{"formula": "trigonal TlY(SeO4)2", "sg": "P-3m1", "xc": "DFT (r2SCAN)", "electrons per atom (filled shells, Se 4p)": 1.4, "band centre from the valence band top (filled shells, Se 4p) [eV]": -5.17, "electrons per atom (filled shells, O 2p)": 4.9, "band centre from the valence band top (filled shells, O 2p) [eV]": -1.96}
{"formula": "orthorhombic sodium lanthanum uranium sulfide (NaLaUS4)", "sg": "Imma", "xc": "r²SCAN+rVV10", "electrons per atom (filled shells, La 5d)": 1.7, "electrons per atom (filled shells, La 4f)": 0.2, "band centre from the valence band top (filled shells, La 4f) [eV]": -2.55, "electrons per atom (filled shells, U 6d)": 2.3, "electrons per atom (filled shells, U 5f)": 2.8, "band centre from the valence band top (filled shells, U 5f) [eV]": -1.41}
{"formula": "orthorhombic intermetallic Sr2Pd2Au", "sg": "Immm", "xc": "DFT (r2SCAN)", "electrons per atom (filled shells, Pd 4d)": 9.6, "band centre from the Fermi level (filled shells, Pd 4d) [eV]": -2.67, "electrons per atom (filled shells, Au 5d)": 9.8, "band centre from the Fermi level (filled shells, Au 5d) [eV]": -4.58}
{"formula": "cubic intermetallic HfGa3", "sg": "Pm-3m", "xc": "DFT (r2SCAN)", "electrons per atom (filled shells, Hf 5d)": 3.3, "band centre from the Fermi level (filled shells, Hf 5d) [eV]": -3.28, "electrons per atom (filled shells, Ga 4s)": 1.0, "band centre from the Fermi level (filled shells, Ga 4s) [eV]": -6.94, "electrons per atom (filled shells, Ga 4p)": 2.0, "band centre from the Fermi level (filled shells, Ga 4p) [eV]": -4.51}
{"formula": "AmV(PO4)2", "sg": "C2/m", "xc": "r²SCAN+U", "electrons per atom (filled shells, P 3p)": 1.0, "band centre from the valence band top (filled shells, P 3p) [eV]": -6.73, "electrons per atom (filled shells, O 2p)": 5.0, "band centre from the valence band top (filled shells, O 2p) [eV]": -4.47}
{"formula": "tetragonal intermetallic RhPt12Sn3", "sg": "P4/mmm", "xc": "DFT (r2SCAN)", "electrons per atom (filled shells, Rh 4d)": 8.1, "band centre from the Fermi level (filled shells, Rh 4d) [eV]": -2.78, "electrons per atom (filled shells, Pt 5d)": 9.0, "band centre from the Fermi level (filled shells, Pt 5d) [eV]": -3.45, "electrons per atom (filled shells, Sn 5s)": 1.4, "band centre from the Fermi level (filled shells, Sn 5s) [eV]": -8.35}
{"formula": "orthorhombic silver gold germanide (Ag5Au2Ge)", "sg": "Pbam", "xc": "DFT (r2SCAN)", "electrons per atom (filled shells, Ge 4p)": 3.1, "band centre from the Fermi level (filled shells, Ge 4p) [eV]": -3.66}
{"formula": "tetragonal CaBi2Cu2O4Te2", "sg": "I4/mmm", "xc": "r²SCAN+rVV10", "electrons per atom (filled shells, O 2p)": 5.0, "band centre from the Fermi level (filled shells, O 2p) [eV]": -2.12, "electrons per atom (filled shells, Te 5s)": 1.9, "band centre from the Fermi level (filled shells, Te 5s) [eV]": -11.33, "electrons per atom (filled shells, Te 5p)": 4.5, "band centre from the Fermi level (filled shells, Te 5p) [eV]": -2.89}